{"compound": "La₃InN", "space_group": "Cmcm", "system": "neutral nitrogen vacancy", "method": "DFT-r2SCAN", "vacancy-induced change in total magnetic moment [Bohr magnetons]": 0.00}